Simulation summary

DFT-r2SCAN predicts that Ga segregant at the Σ3 (112)[11̄0] STGB in bcc Mo (substituted for Mo where the boundary is most open, one solute atom per 0.73 nm² of grain boundary) (remark: this method missed its lab check) has a segregation energy from a substitutional site in bulk Mo (negative if bound) of -0.03 eV. DFT-r2SCAN gives Pt at the coincidence interface of Mo(110) with TiN(001) (substituting on the most open Mo site, one solute atom per 0.84 nm², matched at 12:10 surface cells, rotated by 26.2°, TiN strained by -1.9% and -4.1%) (remark: not checked against measurements; an idealized interface, with no sites tried inside the TiN) a segregation energy from a substitutional site in bulk Mo (negative if bound) of -0.98 eV. RPBE predicts that tin at the coincidence-lattice interface between Mo(110) and the Si-terminated (111) face of cubic 3C-SiC (0.84 nm² of interface per solute atom, surface cell ratio 6:5, relative rotation 19.5°, residual SiC strain 2.3% / 0.2%) (remark: not checked against measurements; an idealized interface, with no sites tried inside the SiC) has a segregation energy from a substitutional site in bulk Mo (negative if bound) (most stable site) of -0.16 eV.